Calculated properties

Fe2CoMn (space group P4/mmm), (110) surface, 7.8 Å film | DFT (PBEsol) | workfunction 4.91 eV